DFT results

Compound	Symmetry	System	Theory	Remark	Result
orthorhombic B2Co3Pt	Fmm2	keeping the NiCo3B2 lattice	DFT-PBEsol	-	net moment 0.30 μB per atom
C8H10P2	P21/c	at 2 GPa	r2SCAN+D3(BJ)-ATM	doubtful	hole mass (harmonic mean over directions) 2.673 m_e
orthorhombic F8TlV	Amm2	uniaxially strained by +1% along [001]	DFT-HSE06	-	volume 13.7 Å³ per atom
monoclinic AsFO	Cc	under biaxial strain of +3% in the (100) plane, other dimensions fixed	DFT-r2SCAN	-	hole mass (harmonic mean over directions) 1.713 m_e
rhombohedral C2Nb4Pb	R-3m	-	DFT-r2SCAN	-	density 9.207 g/cm³; mean distance to the nearest neighbour 2.327 Å; lattice constant a 3.188 Å; lattice constant c 37.07 Å; mean distance from the Pb site to its 12 nearest neighbours 3.156 Å
trigonal SeSn3Te5	P3m1	-	HSE06+D3(BJ)	-	theoretical band gap 0.00 eV
monoclinic F6InSb	C2/m	+3% [100] uniaxial strain, lateral dimensions fixed	DFT (LDA)	-	hole mass (harmonic mean over directions) 0.992 m_e
orthorhombic AlCu2Ga5La2	Amm2	+2.4% [001] uniaxial strain, lateral dimensions fixed	DFT-r2SCAN	-	mean distance to the nearest neighbour 2.614 Å; shortest distance from Al to its first shell of neighbours 2.461 Å; longest distance from Al to its first shell of neighbours 2.686 Å
tetragonal AlPt3	I4/mcm	-	DFT-PBEsol	-	theoretical band gap 0.00 eV
orthorhombic SeSn	Pnma	uniaxially strained by +1.5% along [001]	vdW-DF-C09	-	mean electron mass 0.22 electron masses
pyrite-type RuS2	-	-	rev-vdW-DF2	-	Poisson's ratio (Hill average) 0.219; longitudinal speed of sound in a polycrystal 7.501 km/s; transverse speed of sound in a polycrystal 4.502 km/s; elastic Debye temperature 602.8 K
tetragonal Au2CuIn	I-4m2	-	DFT-HSE06	-	theoretical band gap 0.00 eV
tetragonal AuMn2RuSb2	P-4m2	uniaxially strained by +3% along [110]	DFT-PBEsol	-	lattice constant a 4.335 Å; lattice constant c 6.196 Å; density 9.297 g/cm³; mean distance to the nearest neighbour 2.626 Å; shortest distance from Sb to its first shell of neighbours 2.599 Å; longest distance from Sb to its first shell of neighbours 3.275 Å
Dy2MnS5	Pbam	-	DFT-PBE	-	lattice constant a 7.778 Å; lattice constant b 10.59 Å; lattice constant c 3.720 Å
tetragonal Hg2S2SeZn	I4mm	-	DFT-HSE06	-	theoretical band gap 0.00 eV
Ta4Ru2NiAl9	P4mm	-	DFT-r2SCAN	-	elastic constant C33 212.2 GPa; elastic constant C44 94.63 GPa; Poisson's ratio (Hill average) 0.314; longitudinal speed of sound in a polycrystal 5.573 km/s; transverse speed of sound in a polycrystal 2.903 km/s; elastic Debye temperature 391.1 K
tetragonal AuCuLi8	I41/a	-1% equibiaxial strain in (001)	DFT-HSE06	-	theoretical band gap 0.00 eV
trigonal CCr4PZn2	P-3m1	-	PBEsol+DMFT	-	largest lasting moment of a d shell in the paramagnet 1.251 μB; largest instantaneous moment of a d shell 2.427 μB; mass enhancement of the quasiparticles 1.865
orthorhombic B4CoFe2La2Pt	C222	+1.5% [001] uniaxial strain, lateral dimensions fixed	DFT-PBEsol	-	theoretical band gap 0.00 eV
YAgTe2	C2/m	-	DFT-r2SCAN	-	mean electron mass 0.70 electron masses
monoclinic Au3CuRe	C2/c	-	DFT-PBEsol	-	density of states within about 0.2 eV of the Fermi level 0.821 states/eV per atom; spin polarisation near the Fermi level 1.86 %; largest spin moment on one atom 0.996 μB
Rb2Ag2HfTe4	C2/m	+2% biaxial strain in the (001) plane	PET-OMat-S (machine-learned potential)	-	volume 33.6 Å³ per atom
MnOs6Al5	Cmmm	on the lattice of MnFe6Al5	r2SCAN-L	-	net moment 0.18 μB per atom
trigonal MoS6SnV	P3m1	P = 4 GPa	rev-vdW-DF2	-	volume 17.7 Å³ per atom